PBE+SOC run on Mg2Sn2S3Se (Cm) finished: computed band gap = 0.8 eV